{"compound": "Nb3C2", "space_group": "P4/mbm", "method": "DFT (LDA)", "volume [Å³ per atom]": 11.7}